Computed values

rev-vdW-DF2//r2SCAN+rVV10 predicts that the reaction Ge2H6(g) → GeH3* + GeH3* (dissociative adsorption) at two neighbouring rebonded atoms at a step's foot (bare Si and bare Si) on H-covered Si(001)-(2×1) with rebonded SB step edges, apart from the reacting sites (surface cell area 4.73 nm²) (remark: not checked against measurements) has a precursor-state adsorption energy before reaction (negative = bound) of -0.64 eV and an energy of reaction from isolated reactants to product, at the best site identified of -2.72 eV.
HSE06-D3(BJ)//r2SCAN+rVV10 with a ωB97M-V cluster correction predicts that the etch step (*O)3SiF + ClF3(g) → (*O)2SiF2 + *OClF2 (ClF3 breaking the Si-O back bond) on α-cristobalite SiO2(101) surface with a coverage of 4.9 F/nm² (1.63 nm² supercell) (remark: not checked against measurements) has an adsorption energy of the pre-reaction complex (negative if exothermic) of -0.23 eV.